When orthorhombic Eu3O6Si (Cmc2_1, No. 36) is calculated with DFT-r2SCAN, the net spin moment is 1.9 μ_B/atom.